Calculated properties

According to rev-vdW-DF2, CHCHCHC adsorbed on Ru(0001) has a net Bader charge on the adsorbate of -0.90 e, a work function change on adsorption (one adsorbate per 1.02 nm²) of -0.50 eV and a highest harmonic wavenumber of the adsorbate of 3061 cm-1.
At the rev-vdW-DF2 level, H adatom on Mo(110) precovered with 2.3 C6H6 per nm² (cell cross-section 1.75 nm^2) shows a net Bader charge on the adsorbate of -0.47 e, a work function change on adsorption of 0.01 eV and a highest harmonic wavenumber of the adsorbate of 1197 cm-1.
According to r2SCAN+rVV10, HCOOH adsorbed on amorphous Al2O3 with 7.2 F per nm² (molecular adsorption, coverage 0.90 nm⁻²) (remark: one small patch, and a learned potential made the glass; the surface is metastable, as it has a lower form) has a net Bader charge on the adsorbate of 0.00 e and a vacuum level shift on adsorption of -0.97 eV.
According to r2SCAN+rVV10, RuCp2 adsorbed on amorphous InGaZnO4 with 6.9 OH per nm² (molecular adsorption, coverage 0.86 nm⁻²) (remark: one small patch, and a learned potential made the glass; the surface is metastable, as it has a lower form) has a net Bader charge on the adsorbate of 0.04 e and a vacuum level shift on adsorption of -0.33 eV.
According to r2SCAN+rVV10, trimethylsiloxy-functionalized α-cristobalite SiO2(101) (2.4 OSiMe3 and 2.4 OH per nm²) with adsorbed TiBr4 (molecular adsorption, coverage 0.61 nm⁻²) (remark: distant slab atoms move, so it may depend on the cell's size; one of several forms of this termination) has a net Bader charge on the adsorbate of 0.03 e and a vacuum level shift on adsorption of 0.48 eV.
At the r2SCAN+rVV10 level, EtCOOH adsorbed on β-Si3N4(0001) with 6.0 F and 6.0 NH per nm² (molecular adsorption, coverage 0.67 nm⁻²) shows a net Bader charge on the adsorbate of 0.03 e and a vacuum level shift on adsorption of -0.40 eV.
At the rev-vdW-DF2 level, Ni/Si-terminated NiSi(111) with adsorbed NH2 shows a net Bader charge on the adsorbate of -0.72 e, a work function change on adsorption (one adsorbate per 1.16 nm²) of -0.39 eV and a highest harmonic wavenumber of the adsorbate of 3549 cm-1.
At the r2SCAN+rVV10 level, hexafluorobutadiene adsorbed on θ-TaN(0001), with a full layer of NH in the places of the next N (molecular adsorption, coverage 1.12 nm⁻²) (remark: an idealized termination) shows a net Bader charge on the adsorbate of -0.04 e and a work function change on adsorption of 0.01 eV.
At the rev-vdW-DF2 level, the Co(CO)2(NO) adsorbate on the silicon-terminated (111) face of CoSi2 already covered by 16.1 additional silicon atoms per square nanometer (cell cross-section 1.12 nm^2) shows a net Bader charge on the adsorbate of -0.79 e, a work function change on adsorption of 0.00 eV and a highest harmonic wavenumber of the adsorbate of 2025 cm-1.
At the rev-vdW-DF2 level, N/Ti-terminated TiN(100) with adsorbed NH2N shows a net Bader charge on the adsorbate of -0.78 e, a work function change on adsorption (one adsorbate per 1.07 nm²) of 0.12 eV and a highest harmonic wavenumber of the adsorbate of 3305 cm-1.
At the rev-vdW-DF2 level, tailed-C7 adsorbed on Ir(111) (tailed-C7: a ring of six bare carbon atoms with a seventh on it) shows a net Bader charge on the adsorbate of -1.10 e, a work function change on adsorption (one adsorbate per 1.03 nm²) of -0.27 eV and a highest harmonic wavenumber of the adsorbate of 1235 cm-1.
According to rev-vdW-DF2, adsorbed Ni(CO)4 on NiAl(110) (mixed Al/Ni termination, CO precoverage 4.3 nm⁻²) (cell cross-section 0.94 nm^2) (remark: an adsorbed state may be short-lived; it may split as it lands) has a net Bader charge on the adsorbate of -0.70 e, a work function change on adsorption of -0.26 eV and a highest harmonic wavenumber of the adsorbate of 2074 cm-1.
At the r2SCAN+rVV10 level, RuCp2 adsorbed on Si(100)-(2×1), with one OH and one H on each dimer, and every OH on the same side of the row (coverage 0.85 per nm², intact) shows a net Bader charge on the adsorbate of 0.09 e and a vacuum level shift on adsorption of -0.58 eV.
According to rev-vdW-DF2, surface-bound W(CH3C(CH2)(CH3)N) on tungsten (110) has a net Bader charge on the adsorbate of -1.09 e, a work function change on adsorption (one adsorbate per 1.14 nm²) of -0.67 eV and a highest harmonic wavenumber of the adsorbate of 3008 cm-1.
According to rev-vdW-DF2, Al(CH3)3 adsorbed on Al-terminated RuAl(100) precovered with 2.5 acac per nm² (1.61 nm² cell, acac: acetylacetonate) has a net Bader charge on the adsorbate of -0.02 e, a work function change on adsorption of 0.39 eV and a highest harmonic wavenumber of the adsorbate of 2986 cm-1.
According to r2SCAN+rVV10, Si2H6 adsorbed on fluorinated wurtzite ZnO(10-10), with 11.9 F per nm² (coverage 0.75 per nm², intact) (remark: the surface is metastable, as it has a lower form; at best metastable, as a reacted form is lower in r2SCAN+rVV10; some Bader basins are ill defined) has a net Bader charge on the adsorbate of 0.09 e.
At the rev-vdW-DF2 level, N adatom on Rh(111) precovered with 4.0 C atoms per nm² (cell cross-section 1.01 nm^2) shows a net Bader charge on the adsorbate of -0.64 e, a work function change on adsorption of 0.12 eV and a highest harmonic wavenumber of the adsorbate of 562 cm-1.
At the r2SCAN+rVV10 level, benzotriazole adsorbed on hydroxylated anatase TiO2(001), with 4.7 terminal OH per nm² (molecular adsorption, coverage 0.78 nm⁻²) (remark: the real surface's reconstruction is left out) shows a net Bader charge on the adsorbate of 0.09 e and a vacuum level shift on adsorption of -0.77 eV.
According to r2SCAN+rVV10, SiH4 on an isolated monolayer of MoSe2 (molecular adsorption, coverage 0.66 nm⁻²) has a net Bader charge on the adsorbate of -0.01 e and a vacuum level shift on adsorption of 0.00 eV.
According to rev-vdW-DF2, SiCl2I/C49-TiSi2(021) (Si-terminated, a < c < b) (remark: the surface itself rearranges; a bond is so stretched that an adsorbate may be little more than its pieces; some starts fell apart, so it may be short-lived) has a net Bader charge on the adsorbate of -0.79 e, a work function change on adsorption (one adsorbate per 1.36 nm²) of 0.05 eV and a highest harmonic wavenumber of the adsorbate of 484 cm-1.
At the r2SCAN+rVV10 level, octafluorocyclobutane adsorbed on fluorinated monoclinic HfO2(001), with 7.6 bridging F per nm² (molecular adsorption, coverage 0.95 nm⁻²) (remark: one of several forms of this termination; the surface is metastable, as it has a lower form) shows a net Bader charge on the adsorbate of 0.00 e and a vacuum level shift on adsorption of -0.32 eV.